DFT results

Calculations on an unsupported 6-cation-layer HfO<sub>2</sub> (110) slab cleaved from the tetragonal P42/nmc phase (hkl in the 3.6 × 3.6 × 5.2 Å cell setting, 1 HCl/26 Å² adsorbed on each face) with r2SCAN+rVV10 (remark: not checked against measurements; the film left that phase as it relaxed, and what it became depends on the search) yield a surface excess energy per unit area relative to the parent crystal and gaseous HCl at 0 K, averaged over both sides of 0.321 J m⁻² and a ΔE vs. bulk m-phase (P21/c) and free HCl at 0 K of 214.5 meV per cation.
Calculations on an isolated slab with 3 metal-atom layers built from bulk antipolar Pbca Hf<sub>0.5</sub>Zr<sub>0.5</sub>O<sub>2</sub> in the (201) orientation (indices in the a, b, c = 10.0, 5.2, 5.1 Å setting, Hf/Zr alternating plane by plane, adsorbate-free) with LDA on r2SCAN+rVV10 geometries (remark: not checked against measurements; the film left that phase as it relaxed, and what it became depends on the search) yield a surface excess energy per unit area relative to the parent crystal, averaged over both sides of 1.616 J m⁻², a relative energy ΔE referenced to monoclinic P21/c bulk of 1281.8 meV per cation and an absolute value of the vacuum-level discontinuity across the film of 0.03 eV.
With LDA on r2SCAN+rVV10 geometries, we obtain for a Pca2_1 ZrO<sub>2</sub> (011) slab in vacuum (8 cation layers) (polar along c, each face carrying 3 HCl per 38 Å² surface cell) (remark: not checked against measurements; includes the effect of the field from its faces' net charge; it may have no barrier to the lower form; only metastable) a surface excess energy per unit area relative to the parent crystal and gaseous HCl at 0 K, averaged over both sides of -0.275 J m⁻² and a ΔE vs. bulk m-phase (P21/c) and free HCl at 0 K of -41.2 meV per cation.